| Crystal | Space group | Case | Method | Remark | Result |
|---|---|---|---|---|---|
| gaseous Ir(hfac)3 | - | from the crystal with space group P21/c, 4 formula units per primitive cell, hypothetical packing copied from the Cr analogue | r²SCAN on an unrelaxed geometry taken from a crystal | - | energy of the S = 1 state relative to the S = 0 state 203 kJ/mol |
| amorphous InGaZnO4 (cooled at 3 K/ps) | - | Ga atom (bonded to 4 O; 2.61 Å from the defect) at interstitial H (charge -1; as H on metal; nearest metals In at 1.8 Å, Ga at 2.1 Å, Ga at 2.6 Å, Ga at 2.8 Å and Ga at 2.8 Å) | r²SCAN | such values missed their lab check; a learned potential made the glass; usually not the lowest form at this charge; includes a lasting rearrangement of the glass | C_Q (e²qQ/h) of ⁷¹Ga 14.8 MHz; η (EFG) 0.75 |
| CHC(C)O* dissociation to CC(C)O* + H* at the (111) surface of molybdenum | - | - | r²SCAN+rVV10//rev-vdW-DF2 | the same calculation in rev-vdW-DF2 missed its lab check | transition-state energy relative to the adsorbed reactant 1.25 eV |
| atomic N adsorbed on amorphous SiO2 with 4.1 Si-CH3 per nm² | - | coverage 0.69 per nm², reacted: CH3N (with CH3 from the surface, on Si) | rev-vdW-DF2//r²SCAN+rVV10 | not checked against measurements; one small patch, and a learned potential made the glass; other products may be lower | reactive adsorption energy relative to the gas-phase molecule (negative = exothermic) -3.85 eV |
| non-crystalline In-Ga oxide of metal composition In:Ga = 3:1 | - | O atom (bonded to 3 In and 1 Ga; 2.87 Å from the defect) at interstitial H (charge -1; as a hydroxyl; nearest metals In at 2.7 Å, In at 2.7 Å, In at 2.7 Å, Ga at 2.8 Å and In at 3.2 Å) | HSE06 on r²SCAN geometries | such values missed their lab check; a learned potential made the glass; metals trap two of the electrons, and in HSE06 such forms are almost never as stable as charge +1; includes a lasting rearrangement of the glass | ¹⁷O quadrupole coupling C_Q (eQV_zz/h) 3.62 MHz |
| Co(CO)3(NO)/fluorinated m-HfO2(-111) (18.3 F nm⁻²) | - | undissociated, 0.76 molecules/nm² | ωB97M-V//r²SCAN+rVV10 | not checked against measurements; the surface is metastable, as it has a lower form | E_ads (negative for stable adsorption) -0.60 eV |
| beta-Si3N4 | - | C_N–C_N, charge -1, spin 1/2, on the N site with 3 Si at a mean 1.73 Å and the N site with 3 Si at a mean 1.73 Å, about C3h symmetry, nucleus: Si with 3 N at 1.74 to 1.76 Å and 1 C at 1.78 Å, 1.78 Å from the atom with the most spin, mean of 6 alike | r²SCAN on HSE06 geometries | this charge is never the stable one | ∫(ρ↑ − ρ↓) dV over the atom's Voronoi cell 0.012 electrons |
| added Cu atom in a-ZrO2 | - | charge state +2, averaged over cells | r²SCAN | a learned potential made the glass | Cu Bader charge, transition-state configuration of migration 1.07 e; total magnetisation at the diffusion saddle point 1 μB; Cu nearest-neighbor distance at the top of the migration barrier 1.83 angstrom; glass strain energy at the top of the migration barrier 2.94 eV |
| amorphous MgAl2O4 | - | reaction Mg-O + H2O → Mg-OH + H-O of one molecule with one Mg-O bond, at one 2.27 Å bond picked for a low transition state, with the attacked Mg bonded to 5 O, and the leaving O to 2 Al and 2 Mg at angles of 86°, 89° and 127° to the bond | PBE0-D3(BJ) on r²SCAN+rVV10 geometries | barely checked against measurements; a learned potential made the glass; other bonds change too; probably about 0.2 eV too low, to judge by coupled cluster on molecules; the search is unsure in glasses with a metal; next to no barrier is left with zero-point energy | energy barrier relative to the most stable pre-reaction complex at the bond 0.04 eV |
| loss of OH⁺ from gaseous Mg(OH)2⁺ to leave neutral Mg(OH) | - | - | ωB97M-V//ωB97X-D3(BJ) | not checked against measurements | dissociation energy at 0 K 7.31 eV |
| SiHCl2* dissociation to SiHCl* + Cl* at the (111) surface of rhodium | - | - | optB88-vdW//rev-vdW-DF2 | not checked against measurements | reaction energy at infinite separation of the adsorbed species -0.58 eV |
| reaction HCl* + O* → OH* + Cl* on Ni/Si-terminated NiSi(111) precovered with 10.4 O per nm² | - | slab cell with a surface area of 1.16 nm² | optB88-vdW//rev-vdW-DF2 | the same calculation in rev-vdW-DF2 missed its lab check on clean surfaces' barriers; the surface itself rearranges; the layer rearranges into a lower form than its reference; the layer has a lower arrangement that the search missed; the layer rearranges into a higher form than its reference, and a lower one may exist; the search may have missed a lower arrangement of the layer; may include a further rebuilding of the surface; the top lies below the separated reactants or products | activation barrier from reactants adsorbed at infinite separation -0.33 eV |
| beta-SiC | - | Au_C center | HSE | spin-orbit coupling matters here, and is left out; less sure for a partly filled d or f shell | (3+/2+) CTL above the VBM 1.26 eV; (3+/2+) CTL below the CBM 0.96 eV; (2+/+) CTL above the VBM 1.66 eV; (2+/+) CTL below the CBM 0.56 eV |
| wurtzite GaN | P63mc | K on Ga's site, net spin 0 μB at charge +2 and 1 μB at charge +1 | HSE | the spin is unsure; may be a broken-symmetry spin state; such values missed their lab check | emission bandwidth at 0 K for electron capture by a center of charge +2 0.29 eV |
| phosphosilicate glass with one P to eight Si (modelled as Si32P4O74) | - | reaction P-O + HCl → P-Cl + H-O of one molecule with one P-O bond, at one 1.57 Å bond picked as typical, with the attacked P bonded to 4 O, and the leaving O to 1 P and 1 Si at an angle of 134° to the bond | r²SCAN+rVV10 | not checked against measurements; the glass is a bond-switching model | energy of the pre-reaction complex relative to the gas-phase molecule and the bare glass -0.44 eV |
| the gas-phase ion-pair formation e⁻ + Co(NH2)(chd) → Co(chd)⁺ + NH2⁻ + e⁻ | - | chd: 1,3-cyclohexadiene | PBE0-D3(BJ)//ωB97X-D3(BJ) | not checked against measurements; a ground state's spin is unsure | minimum energy thermochemically required for the reaction at 0 K 8.69 eV |
| a vacancy of O at the 180° domain wall on (100) in polar orthorhombic (Pca21) Hf0.5Zr0.5O2 | - | with the tetragonal pattern reversed and the polar layers in register, cations ordered in planes that alternate along c, charge +2, defect at (0.25, 0.75, 0.25) of the non-polar parent's cell, 3-fold O site, one defect per 51 Å² of wall, wall moving with oxygen crossing the cation plane | r²SCAN+rVV10 | not checked against measurements | domain-wall propagation barrier in the absence of the defect, at equal wall area 0.112 eV |
| t-ZrO2 | - | Mo_Zr center | r²SCAN | this charge state isn't settled | net atomic charge of Mo from Bader analysis, defect charge state -2 1.81 e |
| Si0.5Ge0.5(100)(2×1) surface with one hydrogen atom bonded to each end of every dimer | - | O atom (bonded to 2 Si of the surface) of reacted MoO2Cl2 (split into Cl2HMoO (with H from the slab, on Ge) and O (on Si)), 0.82 nm⁻² coverage | r²SCAN ΔSCF on r²SCAN+rVV10 geometries | not checked against measurements; one random arrangement of the alloy; other products may be lower | O 1s CLS vs. Mo-bonded O in gas-phase MoO2Cl2 -2.63 eV; initial-state part of BE(O 1s) − BE(1s of Mo-bonded O in MoO2Cl2 gas) -1.41 eV; core-hole screening part of the O 1s CLS relative to O bonded to Mo in an isolated MoO2Cl2 molecule -1.22 eV |
| polar orthorhombic ZrO2 (space group 29) with a cation-site Si fraction of 6.25% | - | coherent with the (001) plane of the polar phase at +2% biaxial strain, in its own most stable orientation, one SQS supercell (Zr30Si2O64) | GGA-PBEsol | not checked against measurements; the best-oriented polar phase is strongly distorted | relative phase energy with the monoclinic film taken as zero 63.6 meV per formula unit |
| Ta lattice-matched in-plane to an Fe(100) substrate | - | - | r²SCAN+rVV10 | this method missed its lab check on wetting | ΔE per atom for adding monolayer 1 from unstrained bulk metal (< 0 for wetting) 0.33 eV; energy per atom to add ML 2, referenced to strain-free bulk metal 0.11 eV; energy per atom to add ML 3, referenced to strain-free bulk metal 0.20 eV; areal energy cost of depositing the first monolayer from the bulk metal (negative if favorable) 0.65 J/m^2; cohesive energy per atom of the first monolayer on the substrate, including film–substrate bonding, vs. free atoms (positive = bound) 7.97 eV; energy per atom for the first ML to go subsurface, under the outermost substrate layer -0.01 eV |
| reaction Ru(CH2CHCHCH2)(PhEt)* → Ru(CH2CHCHCH2)* + PhEt* on Ru(10-15) | - | PhEt: ethylbenzene | harmonic transition-state theory on RPBE//rev-vdW-DF2 | the path may rise further; only an estimate, as no saddle converged | log10 k_fwd (s⁻¹) at 200 °C 11.1; log10 k_fwd (s⁻¹) at 300 °C 11.3; log10 k_fwd (s⁻¹) at 400 °C 11.4; 300 °C reverse rate constant per site at unit coverages, log10(k/s⁻¹) -1.5; log10 of the fraction of gas-phase collisions with the surface that lead to reaction at 300 °C 0.0 |
| perovskite SrTiO3 with 3 Ba for Sr in 4 formula units | - | lowest arrangement found, (111) film at 0% biaxial strain, space group Pm, pseudocubic axes a ≤ b ≤ c | r²SCAN+rVV10 | this method missed its lab check; for one orientation of the dopants; the cell is polar, so this may be a frozen ferroelectric's response; r2SCAN+rVV10 missed a lab check of how strain shifts anatase's soft mode; omits the quantum motion that keeps real SrTiO3 non-polar | ω_soft (E ∥ a) 133 1/cm; soft-mode frequency along the b axis 169 1/cm; soft-mode frequency ω_s in the c direction 169 1/cm; fraction of the a-axis ionic permittivity due to the soft mode 0.10; soft-mode share of the b-axis lattice permittivity 0.19; soft-mode fraction of the ionic dielectric constant along c 0.19 |
| a-In–Ga–Zn–O with cation ratio In:Ga:Zn = 1:2:1 | - | O atom (bonded to 2 Ga and 1 Zn at 1.81 to 2.00 Å), quenched structure 1, no defects | HSE06 on r²SCAN geometries | such values missed their lab check; a learned potential made the glass | ¹⁷O quadrupole coupling C_Q (eQV_zz/h) 6.23 MHz |
| W(110) (clean surface) | - | reaction HfCp2Me2 → Hf(C5H5)2Me* + Me* (HfCp2Me2 = bis(cyclopentadienyl)dimethylhafnium) at a full inhibitor layer of pyridine (bound by pyridine → C5H4N* + ½ H2; 4.7 per nm²), in-plane cell area 1.48 nm² | r²SCAN+rVV10 | not checked against measurements; a higher saddle may lie on the way; the reference layer relaxed to a lower form | energy of the transition state with respect to the separated reactants 2.73 eV; activation barrier from the adsorbed state 3.42 eV; increase in TS energy caused by the inhibitor, relative to the uninhibited surface, each at its best site 5.14 eV |
| diamond cubic Si | Fd-3m | Y on Si's site, charge -1, Y relaxed off the site, no free-carrier scattering, 1e20 defects/cm³ | PBEsol (partly with r²SCAN force constants) + T-matrix and Boltzmann transport | the same calculation in r2SCAN missed its lab check on dopants that give free carriers; from a small supercell, whose images affect the defect strongly; rough, as it relaxed to another structure than r2SCAN's; that move may be an artifact of one k-point; rough, as its distortion may be an artifact of one k-point | lattice contribution to the thermal conductivity at 200 K 51.9 W m⁻¹ K⁻¹; lattice contribution to the thermal conductivity at 400 K 31.1 W m⁻¹ K⁻¹; lattice contribution to the thermal conductivity at 600 K 23.3 W m⁻¹ K⁻¹ |
| a free-standing (001) film of 6 cation layers cut from polar orthorhombic (Pca21) Hf0.5Zr0.5O2 | - | polar axis c, Hf and Zr in alternate planes, 1×2 cell, with 2 × (OH⁻ added on the positive face and H⁺ added on the negative face) per 53 Å² cell | one-shot HSE06 on r²SCAN+rVV10 orbitals and geometries | this method missed its lab check; sensitive to the arrangement of H; the k-mesh can miss a band edge | ionisation energy from the bulk band edge (polarisation's positive face) 7.54 eV; E_vac − E_VBM(bulk) at the negative polar surface 6.57 eV |
| zircon-type HfSiO4 | - | Sn_Hf center, most favourable atomic arrangement for each defect charge | DD-r²SCAN | not checked against measurements | relaxation volume of the defect with charge 0 -1.8 Å³; formation energy sensitivity to equibiaxial tensile strain in the (001) plane for the defect with charge 0, ∂E_form/∂ε 72 meV/%; dE_f/dε (uniaxial stress ∥ [100], tensile ε > 0, q = 0) 34 meV/% |
| fluorinated anatase TiO2(101) at 10.3 F/nm² | - | reaction Ti(acac)2* + 2 F* → Ti vacancy + TiF2(acac)2(g) at a top Ti atom (originally bonded to 4 O and 2 F), 1.16 nm² slab cell | RPBE//r²SCAN+rVV10 | not checked against measurements; crowded by its periodic images | ΔE_des of the etch product -0.24 eV |
| single Zn-for-Al substitution 2.5 Å under the mixed Al–Sc termination of Al3Sc(111) | - | - | BEEF-vdW on rescaled rev-vdW-DF2 geometries | the same calculation in rev-vdW-DF2 missed its lab check on pure metals | substitution energy of Zn for Al relative to bulk Zn and bulk Al 0.26 eV; energy of segregation from the corresponding site 4.9 Å deep to this site (negative if favorable) 0.09 eV |
| surface decomposition of SiClI2* to SiClI* + I* on the Si termination of CoSi2(111) | - | - | rev-vdW-DF2 | this method missed its lab check | transition-state energy relative to the adsorbed reactant 0.01 eV |
| solution equilibrium [Al(H2O)6]^3+ + C6H4NO2^- <=> [Al(C6H4NO2)(H2O)4]^2+ + 2 H2O with water as the solvent | - | ligand, in any protonation state: picolinate | PBE0-D3(BJ)/SMD//B3LYP-D4 with 12 explicit outer waters | the same calculation in ωB97M-V/SMD missed its lab check; the method's mean absolute error on like measurements is 2.2 log units | common logarithm of the equilibrium binding constant at 25 °C 8.7 |